W in Im-3m, O migration by the interstitial mechanism, path: the lowest for long-range travel
functional: r2SCAN
remark: the same calculation in PBEsol missed its lab check
migration volume (positive if pressure raises the barrier): -0.5 Å³
slope of the migration barrier with tensile biaxial strain in the (110) plane (minimum over orientations): -147 meV/%
slope of the migration barrier with tensile biaxial strain in the (110) plane (maximum over orientations): 60 meV/%
slope of the migration barrier with tensile strain under uniaxial stress along [100] (minimum over orientations): -126 meV/%
slope of the migration barrier with tensile strain under uniaxial stress along [100] (maximum over orientations): 70 meV/%

gas-phase reaction MoCl(NMe2)4 → Mo(NMe2)4 + Cl
functional: PBE0-D3(BJ)
Mo-Cl distance to the leaving ligand in the reactant: 2.481 Å
total Wiberg-Mayer bond order to the leaving ligand: 0.49
relaxed force constant of the bond that breaks: 98 N/m
Bader charge on the leaving ligand in the reactant: -0.69 e
electronic dissociation energy to unrelaxed fragments: 410 kJ/mol

SiClI on the Si-terminated (110) surface of Mo$_{3}$Si
functional: rev-vdW-DF2
net Bader charge on the adsorbate: -0.23 e
work function change on adsorption (one adsorbate per 1.35 nm²): 0.15 eV
highest harmonic wavenumber of the adsorbate: 519 cm-1

amorphous In-Zn oxide (In:Zn = 5:1), In atom (bonded to 6 O; 3.17 Å from the defect) at interstitial H (charge -1; as a hydroxyl; nearest metals In at 2.6 Å, In at 2.7 Å, In at 2.8 Å, In at 2.9 Å and In at 2.9 Å)
functional: LAK on r²SCAN geometries
remark: such values missed their lab check, which had only other elements; a learned potential made the glass; it may ionize in a larger cell; metals trap two of the electrons, and in HSE06 such forms are almost never as stable as charge +1; includes a lasting rearrangement of the glass
quadrupole coupling C_Q of ¹¹⁵In: -238 MHz

gaseous ZnF(NH2), name: amidofluorozinc
functional: B2GP-PLYP-D3(BJ)//ωB97X-D3(BJ)
remark: not checked against measurements
vertical ionization energy: 10.02 eV
adiabatic ionization energy: 9.57 eV
adiabatic electron affinity: 0.24 eV
anion vertical detachment energy: 1.32 eV

bare Ru(0001), RuO4 adsorbed on a full inhibitor layer of hexafluoroacetylacetone (enol) (bound by Hhfac → C5HO2F6* + ½ H2; 2.5 per nm²), 1.57 nm² cell
functional: transition-state theory on optB88-vdW//r²SCAN+rVV10
remark: not checked against measurements; it binds more strongly between the inhibitors; with estimated vibrations
Arrhenius activation energy of molecular desorption (250 °C): 0.27 eV
log10 of the rate constant of molecular desorption in s⁻¹ (150 °C): 12.2
log10 of the rate constant of molecular desorption in s⁻¹ (250 °C): 12.8

gaseous AlH2(SMe), name: dihydrido(methanethiolato)aluminium
functional: binary-encounter-Bethe (BEB) theory on Hartree-Fock orbitals with an ωB97M-V threshold
remark: not checked against measurements
total electron-impact ionization cross section at 10 eV: 0.113 Å²
total electron-impact ionization cross section at 12 eV: 0.698 Å²
total electron-impact ionization cross section at 15 eV: 2.17 Å²
total electron-impact ionization cross section at 20 eV: 4.84 Å²
total electron-impact ionization cross section at 30 eV: 8.18 Å²
total electron-impact ionization cross section at 50 eV: 10.4 Å²

hafnon (HfSiO$_{4}$), Cu-on-Hf substitution, energetically preferred configuration in each charge state
functional: HSE06
remark: the supercell may bias an open shell's anisotropy; not checked against measurements
transition level above the valence band top at a hydrostatic volume change of -1.5% (-1/-2): 1.609 eV
transition level above the valence band top at a hydrostatic volume change of +1.5% (-1/-2): 1.494 eV
transition level above the valence band top at -2% biaxial strain in the (001) plane (-1/-2): 1.642 eV
transition level above the valence band top at +2% biaxial strain in the (001) plane (-1/-2): 1.469 eV
transition level above the valence band top at -1% strain under uniaxial stress along [100] in the most favourable orientation (-1/-2): 1.568 eV
transition level above the valence band top at +1% strain under uniaxial stress along [100] in the most favourable orientation (-1/-2): 1.533 eV